DFT results

At the r²SCAN level, self-trapped holes (a peroxide at charge +2) in amorphous In-Ga-Zn oxide (In:Ga:Zn = 1:1:2) (charge +2, as a peroxide ion, with O bonded to Zn at 2.10 Å, In at 2.18 Å, and O bonded to Ga at 2.02 Å, Zn at 2.03 Å, Zn at 2.41 Å) (remark: a learned potential made the glass) shows a O-O bond length of 1.502 Å, a highest harmonic wavenumber of the defect's atoms, with the host held of 805 cm-1 and a mean Bader charge of that O of -0.70 e.
At the r²SCAN level, O_i in a-InGaZnO₄ (quench rate 270 K/ps) (charge 0, as a peroxide ion, with O bonded to Zn at 2.01 Å, Zn at 2.05 Å, In at 2.34 Å, and O bonded to Zn at 2.06 Å, Ga at 2.14 Å) (remark: a learned potential made the glass) shows a O-O bond length of 1.487 Å, a highest harmonic wavenumber of the defect's atoms, with the host held of 844 cm-1 and a mean Bader charge of that O of -0.71 e.